Simulation summary

InP₀.₆₂₂As₀.₃₇₈ [F4̄3m], disordered solid solution by HSE → computed band gap 1.02 eV
bismuth platinate pyrochlore, hydrogen at an interstitial site by r2SCAN with HSE06 band edges → free-to-bound emission linewidth at 300 K (hole capture in charge state 0) 0.30 eV
trigonal Sr₂Zn₂O₂SeS [P3m1], lanthanum-for-strontium substitution, Wyckoff 1a (0, 0, 0), at the chemical potential limit that most favors the defect by r2SCAN with HSE06 band edges → formation energy E_f of the defect with charge +1 for a Fermi level at the top of the valence band -1.83 eV, formation energy E_f of the defect with charge 0 for a Fermi level at the top of the valence band 1.24 eV, formation energy E_f of the defect with charge -1 for a Fermi level at the top of the valence band 5.10 eV
wolframite-type magnesium tungstate [P2/c], niobium-for-tungsten substitution by DD-RSH-CAM → E(0/1−) - E_VBM 2.16 eV, E_CBM - E(0/1−) 4.00 eV
tetragonal ZnSnBi₂ [I4̄2d], (110) facet, top layer Bi, then ZnSn by r2SCAN+rVV10 → scalar surface stress ½ Tr f (positive if tensile) 0.6 N/m
orthorhombic Y₃Mg₅ [Cmmm], (110) facet, top layer 2 Mg, then YMg by r²SCAN → electron work function 3.61 eV
zinc-blende Ge₀.₅Si₀.₅, gold-for-germanium substitution, growth conditions giving the lowest defect formation energy by r2SCAN with HSE06 band edges (remark: further charges may be stable) → formation energy E_f of the defect with charge 0 for a Fermi level at the top of the valence band 1.39 eV, formation energy E_f of the defect with charge -1 for a Fermi level at the top of the valence band 1.91 eV, formation energy E_f of the defect with charge -2 for a Fermi level at the top of the valence band 2.94 eV, formation energy E_f of the defect with charge -3 for a Fermi level at the top of the valence band 4.47 eV
monoclinic La₁₁Y₅O₂₄ [C2] by r²SCAN → formation enthalpy -3.72 eV per atom
hafnium oxide, hafnium-vacancy-assisted migration of hafnium-site titanium, monoclinic, charge state -4 by RPA+ on HSE06's orbitals (remark: this method missed its lab check) → diffusion barrier along [0 0 1] 2.47 eV
Cu₂Zn₀.₅Fe₀.₅SiS₄ [Pmn2₁], disordered solid solution by r²SCAN → mean absolute spin magnetic moment within Fe atomic spheres 3.21 μB
orthorhombic RbGe₃As₃ [Pnma], hydrogen at an interstitial site, growth conditions giving the lowest defect formation energy by r2SCAN+rVV10 with HSE06 band edges (remark: further charges may be stable) → formation energy E_f of the defect with charge +1 for a Fermi level at the top of the valence band 0.53 eV, formation energy E_f of the defect with charge 0 for a Fermi level at the top of the valence band 1.47 eV, formation energy E_f of the defect with charge -1 for a Fermi level at the top of the valence band 2.30 eV
orthorhombic Cu₂MgSiSe₂S₂ [Fmm2], vanadium-for-magnesium substitution by r2SCAN with HSE06 band edges (remark: further charges may be stable) → emission FWHM at 300 K for electron capture in charge state +1 0.30 eV
In4AsP3 [P-43m], As vacancy by r2SCAN+rVV10 with HSE06 band edges (remark: further charges may be stable) → zero-phonon line for hole capture in charge state -1 0.73 eV, E_rel (h⁺ capture at q = -1) 0.26 eV, mean phonon energy ħω for hole capture at q = -1 16 meV, HR factor S, lower limit (h⁺ capture, charge state -1) 16.1, classical hole capture barrier (q = -1) 0.21 eV, PL band maximum ħω_max for radiative capture of a VBM hole in charge state -1 0.47 eV
Co5B16 [Pmma], (001) surface, ending in B over 2 Co, half a plane of B and 2 B by r²SCAN → surface energy per unit area 2.62 J/m2
ullmannite-type IrSbSe [P2₁3], (210) facet, top layer Sb, then Ir by r²SCAN → surface energy per unit area 1.44 J/m2
monoclinic Na₄P₄O₈N₄H₄·2H₂O [C2/c], (111̄) facet, top layer H (out of PONH₃), then OH (out of NaO₂NH₂), H (out of NaO₂H), O, NaO₂ (out of NaO₂H), NaONH (out of NaO₂NH₂), PH, Na, PONH₂ (out of PONH₃) and NaPO by r²SCAN → surface energy per unit area 0.36 J/m2
tetragonal ordered In₀.₇₅Ga₀.₂₅Sb [I4̄2m], (101) facet, top layer a half layer of Sb, then In by r2SCAN+rVV10 → avg. surface energy γ_s 0.69 J/m2, mean tensile surface stress averaged over in-plane directions 1.1 N/m
RhIr5B4 [C2/m], (001) surface, ending in half a plane of Ir over Ir and B by r²SCAN → surface energy per unit area 2.70 J/m2
monoclinic GeVTe₆ [C2/m], (201̄) facet, top layer Te, then Te and Te, from the bulk band edges by r2SCAN+rVV10 → ionisation energy 4.76 eV
Sr5Si3 [I4/mcm], (101) surface, ending in Sr over Sr and Si by r²SCAN → electron work function 2.15 eV
tetragonal ZnIn₂SnAs₄ [I4̄2m], (101) facet, top layer a half layer of Zn, then As, from the bulk band edges by r2SCAN+rVV10 → electron affinity (EA) 4.78 eV
tetragonal TmZnSn₂ [P4/nmm], (001) facet, top layer 2 Sn, then Tm and, on the other side, top layer Tm, then Sn by r²SCAN → avg. surface energy γ_s 1.00 J/m2, mean tensile surface stress averaged over in-plane directions -0.1 N/m
rhombohedral Mn₄Co₃ [R3̄], (112̄0) facet, top layer a half layer of Mn, then MnCo by r²SCAN → Δz of surface Mn (positive away from the slab center) -0.06 Å
tetragonal AgZnAsO₄ [I4̄], manganese-for-zinc substitution by HSE → E(1+/0) - E_VBM 0.56 eV, E_CBM - E(1+/0) 2.25 eV
alpha-bismuth oxide, (111̄) facet, top layer O, then Bi, Bi, O and BiO₂, from the bulk band edges by r²SCAN → ionisation energy 5.20 eV
weberite-type Gd₃NbO₇ [Cmcm] by r²SCAN → formation enthalpy -3.56 eV per atom
C18H10FeN6Ni [Pnnm] by r2SCAN+rVV10 → out-of-plane distance between a layer's outermost nuclei 13.69 Å, repeat distance per layer in the bulk 8.49 Å, distance of closest approach between atoms of different layers 2.85 Å
monoclinic Sr₂(CN₂)Cl₂ [C2/m], oxygen-for-chlorine substitution by HSE → E(1+/0) - E_VBM 0.68 eV, E_CBM - E(1+/0) 4.78 eV, E(0/1−) - E_VBM 1.40 eV, E_CBM - E(0/1−) 4.06 eV
monoclinic Ni₃P₂ [C2/m], (001) facet, top layer NiP, then Ni by r²SCAN → surface energy per unit area 0.81 J/m2
InAsS3 [Pnma], Mg on In's site by r2SCAN+rVV10 with HSE06 band edges → E(1+/1−) - E_VBM 0.66 eV, E_CBM - E(1+/1−) 1.00 eV
tetragonal SrZnSbF [P4/nmm], (100) facet, top layer SrZnSbF, then SrZnSbF by r²SCAN → surface energy per unit area 0.60 J/m2
monoclinic aluminum selenide [Cc], silicon-for-aluminum substitution, 4a (0, 0.08, 0) by r2SCAN+rVV10 with HSE06 band edges → E(1+/1−) - E_VBM 1.96 eV, E_CBM - E(1+/1−) 1.01 eV